Computed values

* Y3Cu2Zn4, (001) film, about 8 Å thick (on the ordered crystal's own axes): vdW-DF-cx work function Φ 2.85 eV
* B2 CoGa (Pm-3m), Mg substituting for Ga, 1 in 16: PBEsol average DOS within approximately ±0.4 eV of the Fermi level 0.579 states/eV per atom
* As2S5 (C2/c, No. 15), Se incorporated on the S sublattice (site 2 of 3), 1 in 20: r²SCAN+D3(BJ)-ATM (remark: doubtful: it includes the strain energy of another functional's geometry) ΔE_sub 0.11 eV
* HfTaS2Se2 (Cm, No. 8), two-dimensional structure, 2 layers: rev-vdW-DF2 average DOS within approximately ±0.2 eV of the Fermi level 0.393 states/eV per atom